DFT results

Within SevenNet-l3i5 (machine-learned potential), BaMgBiH (P4/nmm) is found to have a ΔEf of -0.63 eV atom⁻¹.

CsMg4Bi3 (P4/mmm) was studied in HSE06, where its ΔEf equals -0.48 eV atom⁻¹.

Within PET-OMat-S (machine-learned potential), WCoIrRh (I4̄m2, tetragonal) is found to have a ΔEf of -0.19 eV atom⁻¹.

Within LDA, InAlO₃ (C2/m, monoclinic) (remark: doubtful: it includes the strain energy of another functional's geometry) is found to have a ΔEf of -2.56 eV atom⁻¹.

ordered Ga₂Se₀.₅Te₂.₅ (R3̄m, rhombohedral) was studied in LDA, where its ΔEf equals -0.21 eV atom⁻¹.

Zr₅Hg (P4/mmm, tetragonal) was studied in TPSS, where its ΔEf equals -0.09 eV atom⁻¹.

LiIn₂AsTe₂ (I4̄m2, tetragonal) was studied in r2SCAN, where its ΔEf equals -0.64 eV atom⁻¹.

Y5ScN6 (C2/m) was studied in PBEsol, where its ΔEf equals -1.85 eV atom⁻¹.